First-principles data

initially bare anatase TiO2(001), after replacing 5.5 O per nm² by 2 F each (1.28 nm² cell) was studied in HSE06//r²SCAN+rVV10 (remark: the starting surface has a lower form), where its valence band edge of the top half of the slab, referenced to the vacuum level equals -9.89 eV and its CBM of the slab's upper half vs. vacuum equals -5.98 eV. Pca2₁ ZrO2 with 12.5% Ga on cation sites, compensated by vacancies on 3.12% of O sites ((111) epitaxial film, +2% biaxial strain, alloy modeled by one Zr28Ga4O62 SQS, polarization reversal of 32 formula units along the lowest path found without constraints) was studied in HSE06 on r²SCAN+rVV10 geometries (remark: the polar phase is strongly distorted), where its calculated band gap E_g (at the transition state) equals 5.20 eV. Within DFT-PBEsol, antipolar Pbca Hf0.5Zr0.5O2 co-doped with 3.12% La on the cation sublattice and 1.56% F on the anion sublattice (zero stress, one Zr16Hf15LaO63F special quasirandom structure (SQS)) (remark: not checked against measurements) is found to have a shortest pseudocubic lattice parameter of 5.032 Å, an intermediate pseudocubic lattice parameter of 5.083 Å and a length of the longest pseudocubic cell edge of 5.246 Å. Within G0W0@ωB97X-D3(BJ)//ωB97X-D3(BJ), gaseous Ru(Me-amd)2 (name: bis(N,N'-dimethylacetamidinato)ruthenium) (remark: not checked against measurements) is found to have an IE of occupied level 7, numbered from the top with degenerate levels merged of 7.7 eV, an IE of occupied level 8, numbered from the top with degenerate levels merged of 7.7 eV, an IE of occupied level 9, numbered from the top with degenerate levels merged of 8.1 eV, an IE of occupied level 10, numbered from the top with degenerate levels merged of 9.3 eV, an IE of occupied level 11, numbered from the top with degenerate levels merged of 9.4 eV and an IE of occupied level 12, numbered from the top with degenerate levels merged of 10.1 eV. Si(SiH3)3-Br + HF2⁻ (Si-Br cleavage in water, cluster model of halogen-etched Si) (associative pathway, 4 additional explicit waters, etchant concentration 1 mol/L) was studied in LC-ωPBE-D3(BJ)/SMD//B3LYP-D4 (remark: this method missed its lab check; no saddle was found, so a constrained structure stands in for it), where its ΔG of TS2 vs. separated reactants (Si–Br cleavage, 25 °C) equals -10.3 kJ/mol. Within LAK with a full core hole on r²SCAN geometries, an O atom (neighbours In at 2.12 Å (which has 6 O), In at 2.18 Å (6 O), In at 2.20 Å (6 O), In at 2.30 Å (6 O)) in amorphous In-Ga-Zn oxide (In:Ga:Zn = 10:1:1) (defect-free, quenched sample 7, 1 eV broadening, energy scale calibrated to ZnO's measured peak) (remark: not checked against measurements; a learned potential made the glass) is found to have an absolute height of the 1st of 3 peaks in the oxygen K-edge absorption spectrum of 1.19 Mb, an O K-edge absorption cross section at the 2nd of 3 peaks of 0.85 Mb and an O K-edge absorption cross section at the 3rd of 3 peaks of 0.32 Mb. Within RPBE on r²SCAN geometries, Ir-site Pt in iridium monosilicide (Pnma, no. 62) (element-rich limits at μ_i = μ_i(pure element) or where a vacancy formation energy reaches zero, other compounds neglected) (remark: not checked against measurements) is found to have a defect formation energy of dissolved Pt, Ir-rich chemical potentials, bulk Pt reference of -0.29 eV and a defect formation energy of dissolved Pt, Si-rich chemical potentials, bulk Pt reference of -1.61 eV. A Zn atom (neighbours O at 1.89, 1.96 and 2.02 Å; H at 1.68 Å; nearest metal Zn at 2.73 Å; 1.68 Å from the defect) at an O vacancy holding one H (charge +1; as H on metal; the missing O was bonded to 1 In and 3 Zn; nearest metals Zn at 1.7 Å, In at 1.9 Å, Zn at 2.2 Å, Zn at 2.7 Å and In at 3.3 Å) in amorphous InZnO_x (In/Zn = 1/2) was studied in LAK ΔSCF on r²SCAN geometries (remark: not checked against measurements; a learned potential made the glass; without the cell's charged background, about 0.2 eV higher per unit of positive charge), where its zinc 2p core-level binding energy minus its mean value in the film without defects equals 0.61 eV.